Calculated properties

Calculations on the band of the O-H stretch of OH bonded to Hf and Si (one mode per cell) at the reacting site after the step Hf-O-H* + ZnEt2 → Hf-O-ZnEt* + C2H6 (earlier: HfCl4 binds at O-H and loses Cl as HCl, then H2O replaces the grafted group's Cl with OH, releasing HCl (three times)) on α-cristobalite SiO2(101) with a single-silanol density of 4.9 nm⁻² (simulation cell of 1.6 nm²) with DFT (PBEsol) (remark: such values missed their lab check in r2SCAN+rVV10; another conformer than in r2SCAN+rVV10; the product may have lower forms) yield a vibrational frequency in the harmonic approximation of 3496 cm-1.
Calculations on Mg on Si's site next to vanadium (V, which isn't a vacancy) on Si's site in 4H-SiC in P63mc (4H polytype, charge -1, Cs symmetry, local vibrational mode: the highest of 5, mostly of atoms other than the defect's Mg) with DFT (r2SCAN) (remark: the structure may be metastable in r2SCAN; may lie within the host's longitudinal optical band) yield a vibrational frequency in the harmonic approximation of 968 cm-1.
Calculations on the Zr–Si complex (Zr_Y–Si_Y) in bixbyite Y2O3 (charge 0, C1 symmetry, local vibrational mode: the highest of 3) with PBEsol at r2SCAN's lattice (remark: its lab check passed, but had no case like this) yield a vibrational frequency in the harmonic approximation of 723 cm-1.
Calculations on the band of the antisymmetric Hf-O stretch of OH bonded to two Hf (mixed with the Hf-F stretch of F bonded to Hf and W; one mode per cell) at the reacting site after the step O-H* + WF6 → O-WF5* + HF on hydroxylated (-111) face of monoclinic-phase HfO2 with singly coordinated OH at 2.3 nm⁻² and bridging OH at 2.3 nm⁻² (simulation cell of 1.3 nm²) with DFT (PBEsol) (remark: such values missed their lab check in r2SCAN+rVV10; other bonds also changed, which the equation doesn't show; the product may have lower forms; less sure, as it couples to atoms that were held) yield a vibrational frequency in the harmonic approximation of 412 cm-1.